First-principles data

Formula & Symmetry & Theory & Remark & Result \\
\hline
Nb5WCr4 & P4/mmm & PBEsol & - & lowest zone-center optical phonon frequency (negative if imaginary) 41.12 cm^-1 \\
ZnSc2GeN4 & I-42m & PBEsol & - & lowest zone-center optical phonon frequency (negative if imaginary) 158.2 cm^-1; average high-frequency dielectric constant 6.653; polarization-averaged long-wavelength refractive index 2.579; optical anisotropy Δn (n$_{e}$ − n$_{o}$) -0.006 \\
In$_{3}$AsS$_{3}$ & P2$_{1}$/m & r2SCAN & - & lowest zone-center optical phonon frequency (negative if imaginary) 31.47 cm^-1 \\
C6H9N3S2 & P21 & rVV10 & - & lowest zone-center optical phonon frequency (negative if imaginary) 23.32 cm^-1 \\
Pt$_{5}$AgSe & P4/mmm & PBEsol & - & lowest zone-center optical phonon frequency (negative if imaginary) 64.42 cm^-1 \\
NaSb$_{3}$O$_{4}$Br$_{2}$ & Amm2 & MACE-MPA-0 (machine-learned potential) & - & lowest zone-center optical phonon frequency (negative if imaginary) 50.56 cm^-1 \\
VAl$_{4}$ & I4/m & HSE06 & - & lowest zone-center optical phonon frequency (negative if imaginary) 226.4 cm^-1 \\
RbHg2GaTe4 & I222 & PET-OMAD-S+D3(BJ) (machine-learned potential) & doubtful: it relaxed to a cell whose proportions differ from the given one's by over 8% & lowest zone-center optical phonon frequency (negative if imaginary) 10.63 cm^-1 \\